DFT results

Within DFT (r2SCAN), the (1 0 1) Pb7In16ZrO40 surface (space group Fmm2) is found to have a surface energy of 0.78 J/m2.
Within DFT (r2SCAN), the (4 1 1) Li4Ag4In surface (space group I4/mmm) is found to have a surface energy of 0.80 J/m2.
the (11-20) CdGa4Sb4Se surface (space group R3m) was studied in DFT (r2SCAN), where its surface energy equals 0.52 J/m2.
the (1 0 0) Ni3Si4 surface (space group Pnma) (without spin polarization) was studied in DFT (r2SCAN), where its surface energy equals 1.26 J/m2.
Within DFT (r2SCAN), the (210) surface of orthorhombic BeSiN2 (space group Pna21) (remark: may be polar) is found to have a surface energy of 2.79 J/m2.
Within r2SCAN+rVV10, the (11-20) surface of HgGaSbTe (space group R3m) is found to have a surface energy of 0.41 J/m2.
the (0 1 0) Mg15Cd8ZnTe8Se16 surface (space group P1) was studied in DFT (r2SCAN), where its surface energy equals 0.33 J/m2.
the (1 1 0) Ti6PtSb surface (space group Pm-3) was studied in DFT-PBEsol, where its surface energy equals 2.23 J/m2.